Computed values

Within r²SCAN, tetragonal Ni9Cr2Ge (P4/mmm) is found to have a unscreened plasma energy of free electrons of 3.02 eV, a least unscreened plasma energy over polarisations of 2.48 eV, a lowest plasmon of 12.96 eV, a plasmonic quality −ε1/ε2 at 633 nm of 0.34, a sunlight absorbed by an opaque piece of 34 % and a daylight through a 10 nm film of 16 %.